When perovskite BaZrO3 with 1 La for Ba and 1 Li for Ba in 8 formula units (lowest arrangement found, stress-free, space group Pm, pseudocubic axes a ≤ b ≤ c, single domain at 0 K and fixed strain) is calculated with PBEsol (remark: the same calculation in r2SCAN+rVV10 missed its lab check; a very soft mode makes the permittivity uncertain along one axis; the cell is polar, so this may be a frozen ferroelectric's response), the isotropic average of the static dielectric tensor is 68.3, the static dielectric constant ε0 in the a direction is 69.4, the static dielectric tensor component εbb is 50.6 and the static permittivity parallel to the c axis is 85.1.
We ran LDA on polar Pca2₁ HfO2 containing Y on 12.5% of cation sites together with compensating O-site vacancies on 3.12% of O sites ((111)-oriented film at -2% biaxial strain, single Hf28Y4O62 special quasirandom structure) (remark: not checked against measurements) and found that its mean static dielectric constant at fixed strain is 21.2, its out-of-plane static relative permittivity of the film, strain-clamped is 22.0, its orientationally averaged ε∞ is 5.01, its static dielectric constant along the long a axis at fixed strain is 18.8, its ε22^S (static) is 22.1 and its κ along the polar axis c (static, fixed strain) is 22.7.